First-principles data

Crystal	Space group	Theory	Mass density [g/cm3]	Average distance from each atom to its closest neighbor [Å]	a [Å]	Lattice parameter c [Å]	⟨dNN⟩ (Hf site, 3-fold coordination) [Å]
tetragonal Hf2N (hafnium nitride)	#136	r2SCAN	13.47	2.220	5.314	3.240	2.229